Simulation summary

DFT-LDA gives 1T-niobium diselenide (at 4 GPa) a DOS within ~0.2 eV of E$_{F}$ of 0.515 states/eV per atom and a mean Fermi velocity ⟨v$_{F}$⟩ of 5.499 10⁵ m/s.
r2SCAN+SOC predicts that rhombohedral SrNiAuCd (space group R3m) (+3% biaxial strain in the (11-20) plane) has a DOS within ~0.2 eV of E$_{F}$ of 0.448 states/eV per atom and a mean Fermi velocity ⟨v$_{F}$⟩ of 5.302 10⁵ m/s.
WC predicts that rhombohedral SrPd$_{2}$Zn (space group R$\bar{3}$m) has a DOS within ~0.2 eV of E$_{F}$ of 0.344 states/eV per atom and a mean Fermi velocity ⟨v$_{F}$⟩ of 6.933 10⁵ m/s.
r2SCAN+SOC gives CoPdAgIn (space group Pmmm) a DOS within ~0.2 eV of E$_{F}$ of 0.379 states/eV per atom, a maximum spin magnetic moment on a single atom of 1.898 μ_B and a largest orbital moment magnitude on any atom of 0.066 μ_B.
HSE06 hybrid DFT predicts that orthorhombic LuRhPtAu (space group Pmmm) (on the lattice of ScRhPtAu) has a DOS within ~0.2 eV of E$_{F}$ of 0.461 states/eV per atom and a mean Fermi velocity ⟨v$_{F}$⟩ of 5.216 10⁵ m/s.
GGA-PBEsol gives orthorhombic HfZrCN (space group Pmn2$_{1}$) (on the lattice of HfMoCN) a DOS within ~0.2 eV of E$_{F}$ of 0.260 states/eV per atom.
r2SCAN+SOC predicts that hexagonal WC (space group P-6m2) (-3% biaxial strain in the (11-20) plane) has a DOS within ~0.2 eV of E$_{F}$ of 0.135 states/eV per atom, an E(ε) − E(0) of 56.51 meV/atom and an average of the two in-plane principal stresses (tension taken as positive) of -29.85 GPa.
As measured, unstrained CoPd3 (phase not stated) has an ordered moment of 2 μB (for Co, neutron diffraction). GGA-PBEsol predicts that CoPd3 (space group P4/mmm) (-2% biaxial strain in the (001) plane) has a DOS within ~0.2 eV of E$_{F}$ of 0.970 states/eV per atom, a mean Fermi velocity ⟨v$_{F}$⟩ of 3.827 10⁵ m/s, an electron spin polarization in an energy window around E$_{F}$ of -49.20 %, a maximum spin magnetic moment on a single atom of 2.022 μ_B, an E(ε) − E(0) of 7.621 meV/atom and an average of the two in-plane principal stresses (tension taken as positive) of -5.071 GPa.
SCAN gives monoclinic WSeTe (space group C2/m) (-2% biaxial strain in the (100) plane) a DOS within ~0.2 eV of E$_{F}$ of 0.244 states/eV per atom.
r2SCAN+SOC predicts that HfMg (space group P4/nmm) has a DOS within ~0.2 eV of E$_{F}$ of 0.421 states/eV per atom and a mean Fermi velocity ⟨v$_{F}$⟩ of 4.600 10⁵ m/s.
SCAN gives tetragonal Mg$_{3}$Pt$_{2}$Au (space group P4/mmm) (-1.5% biaxial strain in the (110) plane) a DOS within ~0.2 eV of E$_{F}$ of 0.215 states/eV per atom.
GGA-PBEsol predicts that tetragonal PbO$_{2}$ (lead dioxide) (space group I4$_{1}$/amd) (+3% biaxial strain in the (100) plane, other dimensions held) has a DOS within ~0.2 eV of E$_{F}$ of 0.739 states/eV per atom, an E(ε) − E(0) of 20.33 meV/atom and an average of the two in-plane principal stresses (tension taken as positive) of 6.154 GPa.
HSE06 hybrid DFT gives orthorhombic WRuCoNi (space group Pmmm) (+2% biaxial strain in the (001) plane) a DOS within ~0.2 eV of E$_{F}$ of 0.440 states/eV per atom, an electron spin polarization in an energy window around E$_{F}$ of 22.10 %, a maximum spin magnetic moment on a single atom of 2.007 μ_B, an E(ε) − E(0) of 10.18 meV/atom and an average of the two in-plane principal stresses (tension taken as positive) of 6.118 GPa.
r2SCAN meta-GGA predicts that trigonal SrLaAg$_{2}$Si$_{2}$ (space group P$\bar{3}$m1) (on the lattice of SrLaAg2Ge2) has a DOS within ~0.2 eV of E$_{F}$ of 0.585 states/eV per atom.
rMS-RPBEl gives monoclinic Cu$_{2}$Al$_{5}$ (space group C2/m) a DOS within ~0.2 eV of E$_{F}$ of 0.330 states/eV per atom.
HSE06 hybrid DFT gives W2Co (space group I4/mcm) a DOS within ~0.2 eV of E$_{F}$ of 0.600 states/eV per atom.